Calculated properties

According to HSE06, a F substitutional on O paired with a Ti substitutional on Ga in beta-Ga₂O₃ (C2/m) (charge +1, spin 1/2, on the O site with 3 Ga at a mean 1.91 Å and the Ga site with 6 O at a mean 2.00 Å, about C1 symmetry, nucleus: Ga with 4 O at 1.83 to 1.86 Å, 3.34 Å from the atom with the most spin) (remark: rough, as it's sensitive to the k-mesh; the isotropic part lacks core polarization) has a ⁶⁹Ga principal hyperfine coupling constant (smallest in magnitude) of 35.8 MHz, an intermediate-magnitude principal value of the ⁶⁹Ga hyperfine tensor of 36.1 MHz and a principal value of A(⁶⁹Ga) with the greatest magnitude of 40.1 MHz.
At the HSE06 level, a Cd substitutional on Ga paired with an In substitutional on Ga in wurtzite GaN (P6₃mc) (charge 0, spin 1/2, about Cs symmetry, nucleus: Ga with 4 N at 1.89 to 1.95 Å, 3.91 Å from the atom with the most spin, mean of 2 alike) (remark: the isotropic part lacks core polarization) shows a ⁶⁹Ga principal hyperfine coupling constant (smallest in magnitude) of -24.8 MHz, an intermediate-magnitude principal value of the ⁶⁹Ga hyperfine tensor of -25.4 MHz and a principal value of A(⁶⁹Ga) with the greatest magnitude of -26.4 MHz.